First-principles data

Formula; System; Functional; Remark; Binding energy (positive if bound) relative to interstitial H 4.3 Å into the amorphous Si3N4 (Fermi level at the VBM of Si) [eV]; Binding energy (positive if bound) relative to interstitial H 4.3 Å into the amorphous Si3N4 (Fermi level at mid-gap of Si) [eV]; Binding energy (positive if bound) relative to interstitial H 4.3 Å into the amorphous Si3N4 (Fermi level at the CBM of Si) [eV]
nitrogen dangling bond (two silicon neighbors) with added hydrogen close to the interface between Si3N4 and (001) silicon; in the amorphous Si3N4, 1.4 Å away from interface 2; HSE06 hybrid DFT; "one site in one model; a lower structure may be missing; not checked against measurements"; 1.76; 1.76; 1.59